DFT results

formula; symmetry; system; functional; result
alpha-quartz SiO2; P3221; Fe on Si's site, charge +1, spin 3/2, about C2 symmetry, nucleus: O with 1 Si at 1.66 Å and 1 Fe at 1.69 Å, 1.69 Å from the atom with the most spin, mean of 2 alike; PBEsol on HSE06 geometries; "a_iso(¹⁷O) -26.2 MHz; anisotropic ¹⁷O hyperfine coupling constant b (A∥ = a + 2b) 4.82 MHz; ¹⁷O quadrupole coupling constant -3.45 MHz; spin density integrated over the atom's Voronoi cell 0.194 electrons"
m-hafnium oxide; -; Si substituting for Hf next to N substituting for O (SiHf–NO), charge +2, spin 1/2, on the O site with 3 Hf at a mean 2.08 Å, about C1 symmetry, nucleus: O with 1 N at 1.36 Å and 2 Hf at 2.07 to 2.18 Å, 1.36 Å from the atom with the most spin; HSE06; "a_iso(¹⁷O) -19.1 MHz; anisotropic ¹⁷O hyperfine coupling constant b (A∥ = a + 2b) -31.6 MHz; ¹⁷O quadrupole coupling constant -11.0 MHz; EFG asymmetry (Vxx − Vyy)/Vzz 0.13; spin density integrated over the atom's Voronoi cell 0.172 electrons; Ns↑ − Ns↓ in the atom's PAW sphere 0.003 electrons"